{"compound": "L12 LaPd3", "space_group": "Pm-3m", "method": "AM05", "average band velocity magnitude at EF [10⁵ m/s]": 7.246}